Computed values

Compound	Theory	Remark	Result
isolated Cu adatom on Mo(110) whose top layer contains Mg at a fraction of 1/4	r2SCAN+rVV10	the added element's arrangement is assumed	shortest distance to an Mo atom at the most stable adsorption site 2.55 angstrom; Δz from the clean surface's topmost atom, at the most stable binding site 1.19 angstrom; Bader charge in the most favourable adsorption site -0.51 e; magnitude of the Hirshfeld atomic spin population N↑ − N↓ of the adatom at the minimum-energy site 0.00 μ_B
isolated W adatom on two pseudomorphic Mo layers grown on W(110)	r2SCAN+rVV10	the added element's arrangement is assumed	shortest adatom–Mo bond length at the saddle point of the hop with the lowest activation energy 2.35 angstrom; height above the topmost atom of the clean surface at the saddle point of the lowest-barrier hop 1.82 angstrom; q$_{Bader}$ at the saddle point of the easiest hop -0.19 e; size of the adatom's Hirshfeld spin moment at the activated state of the easiest hop 0.00 μ_B
one chlorine atom adsorbed on the bare (001) face of β-phase Mo$_{2}$N	rev-vdW-DF2	-	shortest distance to an Mo atom at the most stable adsorption site 2.56 angstrom; Δz from the clean surface's topmost atom, at the most stable binding site 1.68 angstrom; Bader charge in the most favourable adsorption site -0.61 e; magnitude of the Hirshfeld atomic spin population N↑ − N↓ of the adatom at the minimum-energy site 0.00 μ_B